First-principles data

Calculations on a polar o-phase (Pca21) HfO2 (110) film with 10 layers of metal ions and vacuum on both sides (polar axis: c, adsorbates: none) with r²SCAN on r²SCAN+rVV10 geometries (remark: not checked against measurements) yield a γ_surf (mean of both faces) of 1.83 J/m², an E_rel (reference: bulk monoclinic P21/c) of 477.5 meV per cation, a ΔE_bulk of the parent phase relative to the m-phase (P21/c) of 61.7 meV per cation and a size of the vacuum-level shift from one face to the other of 0.01 eV.